Simulation summary

formula, space group, system, functional, remark, result
Ga2Te5, No. 87, "substitutional arsenic impurity at the tellurium site (As_Te), 8h site at (0.19, 0.33, 0), under the most favorable growth conditions for the defect", r2SCAN+rVV10 with HSE06 band edges, -, formation energy in the 0 charge state with the Fermi level at the valence band maximum 1.20 eV; formation energy in the -1 charge state with the Fermi level at the valence band maximum 1.21 eV
V3Si0.25Ir0.75, No. 223, random alloy, r2SCAN meta-GGA, -, formation energy per atom -0.55 eV atom⁻¹
Dy1.5In0.5O3, No. 206, random alloy, r2SCAN meta-GGA, -, average volume per atom 14.4 Å3/atom
SrCa2Te3, No. 71, "substitutional lithium impurity at the strontium site (Li_Sr), in the growth environment that most promotes this defect", r2SCAN+rVV10 with HSE06 band edges, further charges may be stable, formation energy for E_F in the middle of the band gap 0.02 eV